Formula, Space group, Method, Result
Cu1 La4 O11 Ti2, "P4/mmm, No. 123", HSE06 hybrid DFT, largest atomic moment 0.64 μB; magnetisation 0.00 T; lead of parallel spins over the best other order -203 meV per magnetic atom
S4 Sn1 Tl4 (1 0 1), "P2/m, No. 10", r2SCAN+rVV10, surface energy 0.25 J/m2